First-principles data

Within r²SCAN, Ni3HgAlGa (Pmmm) is found to have a distance from gallium to the furthest atom in its first coordination sphere of 2.508 Å.